DFT results

PBEsol run on molybdenum indium gallium oxide (Mo2InGaO8) [Imm2, #44], under +3% shear between [001] and [010] finished: magnetization M = 0.2 μ_B/atom